compound  space group  case  method  result
HfSi2GeO8  Pm, no. 6  -  SevenNet-l3i5 (machine-learned potential)  wavenumber of the lowest-lying optical phonon at the Brillouin zone centre (negative if imaginary) -119.2 cm⁻¹
Ga2MoO6  P42/mnm, no. 136  -  PBE  wavenumber of the lowest-lying optical phonon at the Brillouin zone centre (negative if imaginary) -27.90 cm⁻¹
pyrite-type SnO2  Pa-3  -  PET-OMat-S (machine-learned potential)  wavenumber of the lowest-lying optical phonon at the Brillouin zone centre (negative if imaginary) 101.2 cm⁻¹
AgNaO  P4/mmm, no. 123  -  PBE  wavenumber of the lowest-lying optical phonon at the Brillouin zone centre (negative if imaginary) 57.44 cm⁻¹
IrPt  R-3m, no. 166  +3% biaxial strain parallel to (10-10), zero out-of-plane strain  PBEsol  wavenumber of the lowest-lying optical phonon at the Brillouin zone centre (negative if imaginary) 93.07 cm⁻¹
HfW3O8  C2/m, no. 12  -  PBE  wavenumber of the lowest-lying optical phonon at the Brillouin zone centre (negative if imaginary) -356.6 cm⁻¹
Al3P2As  P3m1  -3.6% uniaxial strain along [0001], other dimensions held  PBE  wavenumber of the lowest-lying optical phonon at the Brillouin zone centre (negative if imaginary) 74.01 cm⁻¹; average ε_∞ 8.478; static refractive index n(0) averaged over directions 2.912; double refraction (n_e − n_o) -0.038
InGa4N3As2  R3m  -  PET-OMAD-S (machine-learned potential)  wavenumber of the lowest-lying optical phonon at the Brillouin zone centre (negative if imaginary) 42.99 cm⁻¹
Y2ScInN4  C2/m, no. 12  -1.2% [001] uniaxial strain  PBEsol  wavenumber of the lowest-lying optical phonon at the Brillouin zone centre (negative if imaginary) 107.5 cm⁻¹; average ε_∞ 9.482
cubic BaZrO3  Pm-3m, no. 221  +4.5% biaxial strain parallel to (001), zero out-of-plane strain  MACE-MPA-0 (machine-learned potential)  wavenumber of the lowest-lying optical phonon at the Brillouin zone centre (negative if imaginary) -117.9 cm⁻¹
C5Si  P3m1, no. 156  -  PBEsol  wavenumber of the lowest-lying optical phonon at the Brillouin zone centre (negative if imaginary) 279.2 cm⁻¹; average ε_∞ 6.948; static refractive index n(0) averaged over directions 2.636; double refraction (n_e − n_o) -0.022
LuYO3  P3m1  on the lattice of LaYO3  PBEsol  wavenumber of the lowest-lying optical phonon at the Brillouin zone centre (negative if imaginary) 79.65 cm⁻¹; average ε_∞ 4.424; static refractive index n(0) averaged over directions 2.103; double refraction (n_e − n_o) -0.017